Calculated properties

rubidium auride [Pm-3m, #221]; r2SCAN; directionally averaged hole effective mass (harmonic mean) 0.186 m0
AlGeO8SiTa [I-4m2, #119], (001) in-plane biaxial strain of -0.5%; HSE06@PBE; computed energy gap 5.77 eV